Zr<sub>2</sub>Sb (I4/mmm) | r2SCAN | absorption cross section per particle volume (C<sub>abs</sub>/V) for a small sphere immersed in water, 400 to 700 nm: 18 μm²/μm³ | absorption cross section per particle volume (C<sub>abs</sub>/V) for a small sphere immersed in water, 700 to 1350 nm: 5.2 μm²/μm³
BiGeTe<sub>3</sub> (C2/m) | r2SCAN+rVV10 | absorption cross section per particle volume (C<sub>abs</sub>/V) for a small sphere immersed in water, 400 to 700 nm: 8.6 μm²/μm³ | absorption cross section per particle volume (C<sub>abs</sub>/V) for a small sphere immersed in water, 700 to 1350 nm: 1.6 μm²/μm³
LaIn<sub>4</sub> (Imma) | r2SCAN | absorption cross section per particle volume (C<sub>abs</sub>/V) for a small sphere immersed in water, 400 to 700 nm: 13 μm²/μm³ | absorption cross section per particle volume (C<sub>abs</sub>/V) for a small sphere immersed in water, 700 to 1350 nm: 2.7 μm²/μm³
La<sub>2</sub>Rh<sub>3</sub>IrP<sub>4</sub> (P-4m2) | r2SCAN | absorption cross section per particle volume (C<sub>abs</sub>/V) for a small sphere immersed in water, 400 to 700 nm: 15 μm²/μm³ | absorption cross section per particle volume (C<sub>abs</sub>/V) for a small sphere immersed in water, 700 to 1350 nm: 6.2 μm²/μm³